Simulation summary

Task: estimate the LDA result for Pd2HgFeO4 (space group C2/m).
Answer: mean distance from the Fe site to its 6 nearest neighbours 1.872 Å